Simulation summary

1. FeCo2B (space group Pnma), (210) surface: r2SCAN work function Φ 4.36 eV
2. PtIr₂Ge₇(211) slab (space group I4/mmm): r2SCAN work function Φ 4.56 eV
3. W₂TaB₃(151) slab (space group Cmcm): r2SCAN work function Φ 4.27 eV
4. trinickel silicide (Ni₃Si) (space group Pm-3m), (211) slab, ISPIN = 1: r2SCAN work function Φ 4.79 eV
5. Ir₂KB₂(001) slab (space group I4/mmm): r²SCAN+rVV10 work function Φ 1.50 eV
6. NbTi₅C₆(131) slab (space group C2/m): r2SCAN work function Φ 4.19 eV
7. Ir₃LaB₂(10-11) slab (space group P6/mmm): r²SCAN+rVV10 work function Φ 3.61 eV
8. Zn₃Ni₂Y(30-31) slab (space group P6/mmm), ISPIN = 1: PBEsol work function Φ 3.90 eV
9. quaternary Heusler SnNiCoMn(110) slab: r2SCAN work function Φ 4.52 eV
10. Ga₂Ru₅Zr₂(100) slab (space group Cmcm): r2SCAN work function Φ 4.30 eV
11. Pt₂ReTa₄(010) slab (space group P2₁/m): r2SCAN work function Φ 4.71 eV
12. Sc₆CsS₉(0001) slab (space group P-31m): r²SCAN+rVV10 work function Φ 1.95 eV